Compound; Case; Method; Remark; IAO partial charge on Hf in the ground state [e]
amorphous InGaZnO4 with an amorphous HfO2 overlayer; "Hf atom (bonded to 6 O at 2.03 to 2.19 Å; 3.4 Å from the defect's centre; 0.1 Å into the amorphous InGaZnO4 from the interface) at an O vacancy with added H (charge +3; 2.7 Å into the amorphous HfO2 from the interface) in a stack"; hybrid DFT (HSE06); "one small model of the interface; includes a wider rearrangement of the stack; atoms move off their sites; the passivant doesn't stay bonded at the defect"; 1.60